DFT results

Within HSE06 on r²SCAN geometries, an O atom (bonded to 1 Ga and 3 Zn at 1.86 to 2.11 Å) in amorphous Ga-Zn oxide (Ga:Zn = 2:1) (defect-free, quenched sample 5) (remark: such values missed their lab check; a learned potential made the glass) is found to have a quadrupole coupling C_Q of ¹⁷O of -2.29 MHz.